First-principles data

BaTiO3/CaTiO3 superlattice (perovskite structure, (111) orientation), 1:1 layering, zero stress, R3, pc axes labelled a ≤ b ≤ c / GGA-PBEsol (remark: the same calculation in r2SCAN+rVV10 missed its lab check; the cell is polar, so this may be a frozen ferroelectric's response) / frequency of the a-polarised soft phonon 117 cm⁻¹ / b-axis soft-mode frequency 117 cm⁻¹ / soft-mode wavenumber along c 117 cm⁻¹ / proportion of the ionic dielectric response along a arising from the soft phonon 0.11 / ratio of the soft-mode dielectric strength to the ionic permittivity along b 0.11 / fraction of the c-axis ionic permittivity due to the soft mode 0.11
perovskite CaTiO3:Bi,Li (1 Bi_Ca + 1 Li_Ca per 8 f.u.), cell relaxed to zero stress, most favorable configuration found, in space group Pm, pseudocubic coordinate system with a ≤ b ≤ c / DFT-LDA (remark: the same calculation in r2SCAN+rVV10 missed its lab check; the perovskite cell's tilts and polarity may come from its cation order; the cell is polar, so this may be a frozen ferroelectric's response) / frequency of the a-polarised soft phonon 72 cm⁻¹ / b-axis soft-mode frequency 123 cm⁻¹ / soft-mode wavenumber along c 210 cm⁻¹ / proportion of the ionic dielectric response along a arising from the soft phonon 0.16 / ratio of the soft-mode dielectric strength to the ionic permittivity along b 0.40 / fraction of the c-axis ionic permittivity due to the soft mode 0.24